r²SCAN+rVV10 gives CoCp2 adsorbed on α-cristobalite SiO2(101) with 4.9 F per nm² (molecular adsorption, coverage 0.61 nm⁻²) (remark: not checked against measurements) an adsorption energy E_ads (negative = exothermic) of -0.47 eV.
r²SCAN+rVV10 gives the band of the symmetric Hf-O stretch of OH bonded to two Hf (2 modes per cell) at the reacting site after the step O-H* + HfCl4 → O-HfCl3* + HCl on amorphous HfO2 with 6.7 OH per nm² (1.2 nm² cell) (remark: such values missed their lab check in r2SCAN+rVV10; one small patch, and a learned potential made the glass; the product may have lower forms; less sure, as it couples to atoms that were held) a min. harmonic freq. in the band of 451 1/cm, a highest harmonic frequency in the band of 478 1/cm, a harmonic vibrational wavenumber for light polarised along the surface normal of 465 1/cm and a ν̃_harm for in-plane polarised light of 458 1/cm.
r²SCAN gives a platinum interstitial in α-Al2O3 (spin state with total moment 1 μB for defect charge +1 and 0 μB for defect charge 0) a mass-weighted displacement ΔQ between charge states +1 and 0 of 11.34 amu^½ Å and a peak atomic displacement for the +1/0 charge-state pair of 0.71 Å.
rev-vdW-DF2 with HSE06 band edges gives a chlorine interstitial in rock-salt PbS (each chemical potential set to the energy per atom of the pure element) (remark: a lower state may be missing; the guest may have taken a host atom's site; not checked against measurements) a formation energy (E_F = E_g/2) of 0.75 eV and a preferred defect charge q with the electron chemical potential at mid-gap of 1 e.
PBEsol ΔSCF on r²SCAN+rVV10 geometries gives an N atom (bonded to 2 C and Hf, and to Mo of the surface; one of 3 alike) of intact adsorbed Hf(NEt2)4 on adsorbate-free Mo (110) facet (adsorption density 0.65 nm⁻²) (remark: not checked against measurements) a core-level N 1s binding-energy shift (relative to N bonded to 2 C and Hf in gaseous Hf(NEt2)4, after adding the adsorbate-free surface's work function) of 0.80 eV.
optB88-vdW//rev-vdW-DF2 predicts that Ir(COD)(Cp)(ads) + O(ads) → Ir(cyclo[CCH2CH2CHCHCH2CH2CH])(Cp)(ads) + OH(ads) on Ir(211) (cod: 1,5-cyclooctadiene) (remark: this method puts whole depositions too far uphill; an adsorbate's ring lies on the surface, and has nearly left its metal) has a reaction energy E_rxn, non-interacting separate adsorbates of -0.96 eV.